At the DD-PBE0 on HSE06 geometries level, a Fe_Ti center in anatase (TiO2) (charge +1, spin 3/2, about D2d symmetry, nucleus: Ti with 6 O at 1.88 to 2.01 Å, 3.04 Å from the atom with the most spin, mean of 4 alike) (remark: hardly checked against measurements for such a metal; a lower, rearranged state exists) shows a ⁴⁷Ti isotropic hyperfine coupling constant of -1.26 MHz and a ⁴⁷Ti anisotropic hyperfine coupling b (A∥ = a + 2b) of -0.26 MHz.